Computed values

formula  space group  functional  result
BaThAs2  R-3m  r2SCAN+rVV10  electron density of states mass 0.78 m_e; effective density of conduction states at 300 K 1.7e+19 per cm³; distance to the next conduction band 1.94 eV; hole mass 0.55 m_e; hole density of states mass 0.96 m_e; effective density of valence states at 300 K 2.4e+19 per cm³
FrLiMoO4  F-43m, cubic  r2SCAN+U  electron density of states mass 5.4 m_e; effective density of conduction states at 300 K 3.1e+20 per cm³; distance to the next conduction band 0.07 eV; hole mass 4.2 m_e; hole density of states mass 17 m_e; effective density of valence states at 300 K 1.8e+21 per cm³
Ge(NH3)2F4  P21/c, monoclinic  r2SCAN+rVV10  electron density of states mass 0.55 m_e; effective density of conduction states at 300 K 1e+19 per cm³; distance to the next conduction band 1.63 eV; hole mass 6.0 m_e; hole density of states mass 7.5 m_e; effective density of valence states at 300 K 5.2e+20 per cm³
Cu3Mn2F12·12H2O  P-1, triclinic  r2SCAN+U  electron density of states mass 11 m_e; effective density of conduction states at 300 K 9.7e+20 per cm³; distance to the next conduction band of its spin 0.10 eV; distance to the conduction bottom of the other spin 2.17 eV; hole mass 5.2 m_e; hole density of states mass 4.8 m_e
Ba2NdBiO6  C2/m, monoclinic  r2SCAN meta-GGA  electron density of states mass 0.43 m_e; effective density of conduction states at 300 K 7.1e+18 per cm³; distance to the next conduction band 3.68 eV; hole mass 3.1 m_e; hole density of states mass 4.8 m_e; effective density of valence states at 300 K 2.6e+20 per cm³
K2Na2IO6  C2/m, monoclinic  r2SCAN meta-GGA  electron density of states mass 8.4 m_e; effective density of conduction states at 300 K 6.1e+20 per cm³; distance to the next conduction band of its spin 3.24 eV; distance to the conduction bottom of the other spin 3.23 eV; hole mass 19 m_e; hole density of states mass 15 m_e
Ba3CaOs2O9  P-3m1, trigonal  r2SCAN meta-GGA  electron density of states mass 3.8 m_e; effective density of conduction states at 300 K 1.9e+20 per cm³; distance to the next conduction band of its spin 0.20 eV; hole mass 2.5 m_e; hole density of states mass 6.5 m_e; effective density of valence states at 300 K 4.2e+20 per cm³
Ag2GeSiS4  Pmn21, orthorhombic  r2SCAN meta-GGA  electron density of states mass 1.4 m_e; effective density of conduction states at 300 K 4.2e+19 per cm³; distance to the next conduction band 0.05 eV; hole mass 0.69 m_e; hole density of states mass 2.0 m_e; effective density of valence states at 300 K 6.9e+19 per cm³
C16H26FeSe2Si2  P-1, triclinic  r2SCAN+rVV10  electron density of states mass 14 m_e; effective density of conduction states at 300 K 1.3e+21 per cm³; distance to the next conduction band 0.00 eV; hole density of states mass 22 m_e; effective density of valence states at 300 K 2.7e+21 per cm³; distance to the next valence band 0.00 eV
CaCu2S2  Pnma  r2SCAN meta-GGA  electron density of states mass 0.34 m_e; effective density of conduction states at 300 K 5e+18 per cm³; distance to the next conduction band 0.19 eV; hole mass 0.85 m_e; hole density of states mass 1.4 m_e; effective density of valence states at 300 K 4.2e+19 per cm³
Tl2NiTiO6  C2/m  r2SCAN+U  electron density of states mass 0.35 m_e; effective density of conduction states at 300 K 5.1e+18 per cm³; distance to the next conduction band of its spin 1.13 eV; hole mass 3.2 m_e; hole density of states mass 4.8 m_e; effective density of valence states at 300 K 2.6e+20 per cm³
Na2CdNiF6  P21/c, monoclinic  r2SCAN+U  electron density of states mass 0.54 m_e; effective density of conduction states at 300 K 1e+19 per cm³; distance to the next conduction band of its spin 0.85 eV; hole mass 2.0 m_e; hole density of states mass 3.5 m_e; effective density of valence states at 300 K 1.6e+20 per cm³
NaLiInBr3  P21/m  r2SCAN+rVV10  electron density of states mass 0.71 m_e; effective density of conduction states at 300 K 1.5e+19 per cm³; distance to the next conduction band 0.44 eV; hole mass 2.7 m_e; hole density of states mass 4.8 m_e; effective density of valence states at 300 K 2.7e+20 per cm³
Fr5RbF6  C2/m, monoclinic  r2SCAN meta-GGA  electron density of states mass 0.35 m_e; effective density of conduction states at 300 K 5.3e+18 per cm³; distance to the next conduction band 1.56 eV; hole mass 2.5 m_e; hole density of states mass 7.6 m_e; effective density of valence states at 300 K 5.3e+20 per cm³
Ta2Co2AlSb  I-42d  r2SCAN meta-GGA  electron density of states mass 2.1 m_e; effective density of conduction states at 300 K 7.7e+19 per cm³; distance to the next conduction band 0.00 eV; hole mass 0.82 m_e; hole density of states mass 1.4 m_e; effective density of valence states at 300 K 4.3e+19 per cm³
Pt(NH3)2Cl2  P-1  r2SCAN+rVV10  electron density of states mass 2.5 m_e; effective density of conduction states at 300 K 9.7e+19 per cm³; distance to the next conduction band 0.14 eV; hole mass 0.92 m_e; hole density of states mass 6.9 m_e; effective density of valence states at 300 K 4.5e+20 per cm³